{"compound": "monoclinic In2ScN3", "space_group": "Cm", "method": "DFT (r2SCAN)", "mass density [g/cm^3]": 6.12, "signed distance to the hull of all other phases (positive above) [meV per atom]": 104, "E_coh [eV per atom]": 4.55}
{"compound": "Mo2Te3", "space_group": "P63/mcm", "method": "r2SCAN+rVV10", "mass density [g/cm^3]": 7.62, "signed distance to the hull of all other phases (positive above) [meV per atom]": 255, "E_coh [eV per atom]": 3.94, "density of states at the Fermi level [per eV per atom]": 0.24}
{"compound": "tetragonal Au8Ti", "space_group": "I4/mmm", "method": "DFT (r2SCAN)", "mass density [g/cm^3]": 17.20, "E_coh [eV per atom]": 3.67, "density of states at the Fermi level [per eV per atom]": 0.509}
{"compound": "monoclinic ScTm3S6", "space_group": "C2/m", "method": "DFT (r2SCAN)", "mass density [g/cm^3]": 5.27, "signed distance to the hull of all other phases (positive above) [meV per atom]": 31}